Calculations on a neutral Al vacancy (site 2 of 2) in ScZr12Al3 (P4/mmm) (32-atom cell, from the pure elements) with PET-OMat-S (machine-learned potential) yield a formation enthalpy of 3.16 eV.